First-principles data

pyroxene-type BiGaO3, wavelength: 589 by HSE06 with independent particles -> optical absorption coefficient at 589 nm (HSE06 bands) 0 per μm, ion-clamped IPA dielectric constant computed on HSE06 bands 4.32, constringence from HSE06 hybrid-functional bands 25.0